Simulation summary

Task: estimate the r2SCAN meta-GGA result for magnesium titanium oxide (Mg₂₁Ti₆O₂₆) (Fm3̄m).
Answer: formation energy per atom -2.84 eV/atom